Q: What does HSE give for a Ge atom (bonded to 1 O at 1.79 Å and 3 Ge at 2.44 to 2.67 Å; 1.6 Å from the defect's centre; 1.5 Å into the Ge from the interface) at an O vacancy (charge 0; 0.9 Å into the Ge from the interface) in a stack of Ge(001)–GeO2 interface (remark: one small model of the interface)?
A: The IAO atomic charge of germanium in the electronic ground state is 0.48 e.